| Formula | Space group | Theory | Energy of formation [eV per atom] |
|---|---|---|---|
| triclinic cesium scandium telluride Cs3ScTe3 | P-1 | r²SCAN+rVV10 | -1.40 |